formula & symmetry & case & functional & result \\
\hline
B1 lanthanum monosulfide & - & (001) surface, 5.8 Å film & PBE+SOC & electronic density of states near the Fermi level (within about 0.2 eV) 0.449 states/eV per atom \\
tetragonal ZrTaC$_{2}$ & P4/mmm, #123 & - & DFT-PBEsol & electronic density of states near the Fermi level (within about 0.2 eV) 0.287 states/eV per atom; average Fermi velocity 7.359 10⁵ m/s \\